According to SCAN, Co3Ge2SiTi3 (P-62m, hexagonal) has a magnetic moment of 0.15 μ_B/atom.

In the lab, Fe3Ge (cubic L1_2 (ε1), Pm-3m) shows a saturation moment per atom of 1.65 μB (0 K). At the LDA level, Fe3Ge (Pm-3m) (spins 120° order) shows a magnetic moment of 0.00 μ_B/atom.

At the r2SCAN level, the Co-Pd compound Co5Pd2 (C2/m, monoclinic) shows a magnetic moment of 1.42 μ_B/atom.

At the optPBE-vdW level, the Co-Pt-Cu compound Co2Pt2Cu3 (C2/m, monoclinic) shows a magnetic moment of 0.54 μ_B/atom.